Simulation summary

Crystal, Symmetry, Case, Functional, Remark, Result
ferroelectric orthorhombic HfO2, -, "defect pair of a Sc-for-Hf substitution and a Si-for-Hf substitution, charge 0, spin 1/2, about C1 symmetry, nucleus: Hf with 7 O at 2.03 to 2.29 Å, 4.77 Å from the atom with the most spin", HSE06, "a lower, rearranged state exists; the electron may be partly the host's own; the isotropic part lacks core polarization", A_iso(¹⁷⁷Hf) 1.78 MHz; ¹⁷⁷Hf dipolar HFC A_dip (A∥ = A_iso + 2A_dip) 0.31 MHz
H interstitial in amorphous In-Si-Zn-O (In:Si:Zn = 3:1:2), -, averaged over sites, DD-PBE0 + transition-state theory with r²SCAN prefactors, a learned potential made the glass; not checked against measurements; in r2SCAN it would probably ionise first at some sites; a larger cell would probably lower r2SCAN's barrier at some sites, "log10 of the hop rate (s⁻¹) for the lowest-barrier jump of metal-bound H to form a hydroxyl, charge state -1, 100 °C -0.2; log10 of the hop rate (s⁻¹) for the lowest-barrier jump of metal-bound H to form a hydroxyl, charge state -1, 250 °C 3.6; log10 of the hop rate (s⁻¹) for the lowest-barrier jump of metal-bound H to form a hydroxyl, charge state -1, 400 °C 5.8"
AlH(CH3)Cl* on Al-terminated NiAl(100), -, -, r²SCAN+rVV10//rev-vdW-DF2, the same calculation in rev-vdW-DF2 missed its lab check, "chemisorption or physisorption energy (negative if bound) -2.78 eV; ΔEf [Al(s), CH4(g), HCl(g), H2(g) reference] -2.72 eV"
Cl substitution for N at the (11-21) TB in WC-type TaN, -, 0.66 nm² per solute atom, RPBE, not checked against measurements, "Rice-Wang change in work of separation per solute atom, solute at its most stable site on either fracture surface (negative if embrittling) -4.89 eV"
silicon (100) surface in the 2×1 reconstruction with one fluorine atom bonded to each dimer atom, -, "Al atom (in C4H10Al; bonded to 2 C, and to 2 F of the surface) of reacted AlEt3 (split into C4H10AlF (with F from the slab, on F) and C2H5 (on Si)), surface concentration Γ = 0.85 nm⁻²", HSE06 ΔSCF on r²SCAN+rVV10 geometries, not checked against measurements; other products may be lower, binding-energy shift of the Al 2p3/2 photoelectron peak relative to the Al site with 3 Al–C bonds in the gas-phase AlEt3 precursor 0.61 eV
CH3 adsorbed on Co/Si-terminated CoSi(100) precovered with 1.9 (EtCp) per nm², -, 1.56 nm² cell, optB88-vdW//rev-vdW-DF2, the same calculation in rev-vdW-DF2 missed its lab check on clean surfaces; the clean surface's cell may differ in width, ΔΔE_ads vs. clean surface (positive = weaker binding) 0.03 eV
amorphous In-Ga-Zn oxide (In:Ga:Zn = 1:3:2), -, "O atom (bonded to 1 In and 2 Ga; 3.19 Å from the defect) at an O vacancy (charge +2; the missing O was bonded to 1 In and 2 Ga; nearest metals In at 2.2 Å, Ga at 2.4 Å, Ga at 2.8 Å, Ga at 2.9 Å and Zn at 3.0 Å)", r2SCAN, such values missed their lab check; a learned potential made the glass, nuclear quadrupole coupling constant C_Q of ¹⁷O 3.92 MHz; electric-field-gradient (EFG) asymmetry η 0.65
α-Ga2O3, R-3c, "Mo on Ga's site, charge +3", r²SCAN + T-matrix, not checked against measurements; the defect's scattering is probably a little low; a charged defect's resonance can depend on the cell's size; the change in the bonds probably reaches beyond the atoms calculated, "ν_res, lowest resonant scattering frequency of phonons, sharp or broad, from phase shifts 3.1 THz"
single Mo adatom at an A step (with a square microfacet) of fcc Co(111), -, -, r²SCAN+rVV10, "this method missed its lab check on barriers; the adatom is metastable, as it's lower once it enters or rearranges the surface; the saddle is unconfirmed; functionals disagree on its spin", "hopping activation energy on the upper side of the step, on the terrace 0.197 eV; Schwoebel barrier for hopping over the step edge (descent saddle less terrace saddle) 0.790 eV; Ehrlich–Schwöbel barrier via atomic exchange (saddle-point energy at the step minus that on the terrace) 0.374 eV"
gas-phase ligand exchange Ta((CH3)3CN)(N(CH3)2)3 + Al(CH3)2Cl → Ta((CH3)3CN)(N(CH3)2)2Cl + Al(N(CH3)2)(CH3)2, -, -, collision theory for hard spheres 5 Å across, "not checked against measurements; no saddle was found, and the real rate may be far lower; the pair may be trapped as a complex", log10 of an upper bound on the high-pressure-limit rate coefficient in cm³ molecule⁻¹ s⁻¹ at 100 °C -9.6; log10 of an upper bound on the high-pressure-limit rate coefficient in cm³ molecule⁻¹ s⁻¹ at 200 °C -9.5; log10 of an upper bound on the high-pressure-limit rate coefficient in cm³ molecule⁻¹ s⁻¹ at 300 °C -9.5; log10 of an upper bound on the high-pressure-limit rate coefficient in cm³ molecule⁻¹ s⁻¹ at 400 °C -9.5
amorphous ternary oxide containing indium and zinc in a mole ratio of 5 to 1, -, "O atom (bonded to 3 In and 1 Zn; 3.00 Å from the defect) at interstitial H (charge -1; as H on metal; nearest metals In at 1.8 Å, In at 1.9 Å, Zn at 2.2 Å, Zn at 3.5 Å and In at 3.5 Å)", HSE06 on r²SCAN geometries, "such values missed their lab check; a learned potential made the glass; usually not the lowest form at this charge; the sign means little, as η is near 1", nuclear quadrupole coupling constant C_Q of ¹⁷O -1.42 MHz
alpha-quartz SiO2, P3221, "Hf on Si's site next to interstitial Cu, charge 0, spin 1/2, about C1 symmetry, nucleus: Si with 4 O at 1.59 to 1.62 Å, 4.72 Å from the atom with the most spin", PBEsol on HSE06 geometries, this charge is never the stable one, local spin population from Voronoi analysis 0.002 electrons
an O vacancy with Mg in place of Hf beside it near the interface of amorphous HfO2 on amorphous In2O3, -, 0.6 Å into the amorphous In2O3 from interface 1, TASK, one site in one model; a metastable level in HSE06; the glass itself may hold the carrier; the same calculation in HSE06 missed its lab check, (-1/-2) charge transition level above the VBM of amorphous In2O3 1.62 eV
interstitially incorporated C close to where the Al2O3 film meets the 4H-SiC(0001) substrate, -, "4.4 Å into the amorphous Al2O3 from interface 2, the C face, (000-1), of 4H-SiC against Al2O3, bonded to 1 Al + 2 O at charge +2, bonded to 3 Al + 1 O at charge -2, Fermi level at the VBM of 4H-SiC, against graphite", HISS, one site in one model; includes a wider rearrangement of the stack; not converged with the cell's size; not checked against measurements, formation energy of the defect with charge q = +1 2.89 eV
N vacancy plus S close to the interface between Al2O3 and the (0001) face of GaN, -, "1.5 Å deep in GaN, interface 1, Ga-face (0001) GaN/Al2O3", HSE06, one site in one model; shallow levels aren't counted, "q (E_VBM ≤ EF ≤ E_CBM, GaN) 1 e"
the reaction RuCp2* → Ru(Cp)* + (Cp)* on Al-terminated RuAl(100) precovered with 22.3 Ru per nm², -, 1.61 nm² cell, RPBE//rev-vdW-DF2, "an adsorbate's ring lies on the surface, and has nearly left its metal; it may split as it lands; the program warned about an electronic state; the search may have missed a lower arrangement of the layer", forward activation barrier from the adsorbed reactant 0.04 eV
interstitial H in amorphous In2O3 (in cells of 150 atoms), -, "structure 2, 150 atoms per cell", r2SCAN, a learned potential made the glass; not checked against measurements; the RPA puts such levels lower in energy, "thermodynamic transition level (+1/-1) below EC (most favorable site per charge state, only hydride configurations at q = -1) -1.60 eV"
amorphous ternary oxide containing indium and zinc in a mole ratio of 1 to 2, -, "O atom (neighbours Zn at 1.88 Å (which has 4 O), In at 2.10 Å (5 O), In at 2.13 Å (5 O)), defect-free, melt-quenched sample 4, broadened by 1 eV, energy scale aligned to the experimental peak of ZnO", r²SCAN with a full core hole, such values missed their lab check; a learned potential made the glass, "O K-edge XANES onset energy at σ = 0.25 Mb 531.62 eV; O K-edge XAS intensity-weighted average energy (IWAE, 528–548 eV) 538.20 eV; O K-edge XAS peak position (1st of 2 peaks) 533.3 eV; O K-edge NEXAFS peak energy (2nd peak out of 2) 539.0 eV"
B4 ZnO, -, "defect pair of a S-for-O substitution and a vacancy on the Zn sublattice, most stable configuration of each charge state", DD-r²SCAN, not checked against measurements, "lowest principal value of the force dipole tensor at defect charge q = +1, Fermi level at the top of the valence band (positive when it dilates the crystal) 4.1 eV; elastic dipole tensor, middle principal component, q = +1, EF at VBM, positive if the defect expands the lattice 7.1 eV; P1 in the +1 charge state for EF = Ev (elastic dipole principal values ordered P1 ≥ P2 ≥ P3, positive for dilatation of the crystal) 11.6 eV"
non-crystalline In–Ga–Zn oxide with [In]:[Ga]:[Zn] = 1:4:1, -, "O atom (bonded to 1 In, 1 Ga and 1 Zn; 2.57 Å from the defect) at interstitial H (charge +1; as a hydroxyl; nearest metals Ga at 2.4 Å, Ga at 2.6 Å, In at 2.6 Å, Zn at 2.8 Å and In at 3.3 Å)", r2SCAN, such values missed their lab check; a learned potential made the glass; includes a lasting rearrangement of the glass, nuclear quadrupole coupling constant C_Q of ¹⁷O -4.30 MHz; electric-field-gradient (EFG) asymmetry η 0.68
clean NiSi(010) surface (indexed in Pnma with b as the shortest axis), -, "I atom (bonded to H, and to Ni of the surface) of intact adsorbed HI, surface concentration Γ = 0.89 nm⁻²", r²SCAN+rVV10, "the thin slab distorts; the surface is metastable, as it has a lower form; at best metastable, as a reacted form is lower", d(I–H) 1.64 Å; d(I–Ni_surf) 2.63 Å; z coordinate relative to the highest non-hydrogen atom of the slab without adsorbate 2.7 Å
beta-Si3N4, "P63/m, no. 176", "Ag-for-Si substitution, charge -1, spin 1, about Cs symmetry, nucleus: Ag with 4 N at 2.02 to 2.08 Å, part of the defect and with the most spin", r²SCAN on HSE06 geometries, "transition-metal guests' couplings missed their lab check; the orbital term is left out, and may be large", b(¹⁰⁷Ag) (A∥ = a + 2b) -7.00 MHz
non-crystalline In–Ga–Zn oxide with [In]:[Ga]:[Zn] = 1:3:6, -, "O atom (bonded to 3 Zn; 3.64 Å from the defect) at an O vacancy holding one H (charge +1; as H on metal; the missing O was bonded to 1 Ga and 3 Zn; nearest metals Ga at 1.8 Å, Zn at 2.0 Å, Zn at 2.3 Å, Zn at 2.8 Å and Ga at 3.4 Å)", HSE06 on r²SCAN geometries, such values missed their lab check; a learned potential made the glass, nuclear quadrupole coupling constant C_Q of ¹⁷O 3.26 MHz
complex formation step Co(C2H3O2)2(H2O)4 + C2H3O2⁻ ⇄ Co(C2H3O2)3(H2O)3⁻ + H2O in aqueous medium, -, "ligand, in any protonation state: acetate", ωB97M-V/C-PCM//B3LYP-D4 with no outer waters, the same calculation in ωB97M-V/SMD missed its lab check, log10 of the complex formation constant at 25 °C 6.7
gas-phase reaction HfCp2Cl2 + HOSiH2OSiH2OH → Hf(OSiH2OSiH2OH)CpCl2 + CpH, -, second reactant: a molecular model of a pair of neighbouring silanols; surface modeled: silica, ωB97X-D3(BJ), "the new group bends back onto the metal, which a surface may not allow", d(Hf–O) of the new bond in the first product 1.97 Å; MBO of the newly formed Hf–O bond in product 1 0.94; Hirshfeld stockholder charge on the first product's hafnium atom 0.62 e
one excess Rh atom in hydrogenated a-SiCN at 21 at.% H, -, "q = +2, EF = Eg/2 above the VBM, average of the lowest-energy sites of all cells", PBEsol on r²SCAN geometries, not checked against measurements; the glass is a bond-switching model; the guest binds to a flaw of the glass in some cells; the glass settled further in some cells; charge or spin leaves the guest in some cells, dissolution energy relative to bulk Rh 2.19 eV; dissolution energy with respect to a free Rh atom -4.49 eV
ZnGaInO4, "P2/m, no. 10", "defect pair of a Hf-for-In substitution and an O interstitial, ordered cation arrangement, at the In site with 6 O nearest neighbours, mean distance 2.19 Å, net magnetization 1 μB in charge state +2 and 0 μB in charge state +1", DD-r²SCAN, "such barriers missed their lab check, and real ones can be far lower", "classical activation energy for electron capture at charge +2, from the CC diagram 0.31 eV; Marcus electron-capture barrier, q = +2 0.41 eV; classical activation energy for hole capture at charge +1, from the CC diagram 0.02 eV; non-radiative hole-capture barrier by Marcus theory, starting from charge state +1 0.03 eV"
wurtzite AlN, "P63mc, no. 186", "Sb-for-N substitution, charge -1, spin 1/2, about Cs symmetry, nucleus: N with 4 Al at 1.84 to 1.90 Å, 3.22 Å from the atom with the most spin", r²SCAN on HSE06 geometries, in a test radical the isotropic part was over 25% off the all-electron value, isotropic hyperfine parameter A_iso of ¹⁴N 33.9 MHz; ¹⁴N dipolar HFCC A_dip (A∥ = A_iso + 2A_dip) 2.15 MHz
amorphous In-Ga-Zn oxide (In:Ga:Zn = 2:1:2), -, "Zn atom (bonded to 4 O; 3.11 Å from the defect) at an O vacancy holding two H (charge +2; as one H on metal and a hydroxyl; the missing O was bonded to 1 In, 1 Ga and 1 Zn; nearest metals Ga at 1.7 Å, In at 2.3 Å, Zn at 2.4 Å, In at 3.3 Å and Zn at 3.4 Å)", HSE06 on r²SCAN geometries, such values missed their lab check; a learned potential made the glass, C_Q(⁶⁷Zn) 21.7 MHz
diamond (C), -, "defect pair of substitutional B and substitutional Si, charge 0, spin 1/2, about C3v symmetry, nucleus: C with 3 C at 1.52 to 1.53 Å and 1 Si at 1.73 Å, 2.9 Å from the atom with the most spin, mean of 3 alike", HSE06, -, "¹³C isotropic hyperfine parameter a_iso 6.19 MHz; dipolar part of the ¹³C hyperfine interaction, (A∥ − A_iso)/2 3.44 MHz; local spin population from Voronoi analysis 0.022 electrons; local s-channel spin population (PAW-sphere projection) 0.001 electrons; net p-electron spin within the atom's projector augmented-wave sphere 0.014 electrons"
α-Al2O3, "R-3c, no. 167", "defect pair of a Ga-for-Al substitution and a N-for-O substitution, charge 0, spin 1/2, about C1 symmetry, nucleus: Ga with 1 N at 1.89 Å and 5 O at 1.90 to 2.09 Å, part of the defect, 1.89 Å from the atom with the most spin", r²SCAN on HSE06 geometries, the isotropic part lacks core polarization; in a test radical the isotropic part was over 25% off the all-electron value, A_iso(⁶⁹Ga) -93.5 MHz; anisotropic part (A∥ − a_iso)/2 of the ⁶⁹Ga hyperfine interaction 3.98 MHz
AlSc, "Pm-3m, no. 221", "Fe-for-Al substitution, chemical-potential range limited by precipitation of the pure elements or by vacancies forming spontaneously, without other compounds as competing phases", RPBE on r²SCAN geometries, not checked against measurements, heat of solution of bulk iron at the Sc-rich limit -0.45 eV; heat of solution of bulk iron at the Al-rich limit 0.41 eV